r²SCAN with spin-orbit coupling, ΔSCF scaled to measurement predicts that Ba2Sc2(B2O5)(BO3)2 [#2] has a photon energy of the A-band absorption of divalent lead of 4.92 eV.